DFT results

* Tl2SiF6 (Fm-3m, cubic): AFQMC on the volume (with the RPA's size correction and r²SCAN+rVV10's curve) volume by AFQMC 16.86 Å³ per atom